Computed values

Compound & Symmetry & Theory & avg. Im ε_inter for λ from 800 to 2500 nm \\
\hline
LaRh₂PtB & P4/mmm & r²SCAN & 18 \\
TiCrGaC & P-6m2 & r²SCAN & 27 \\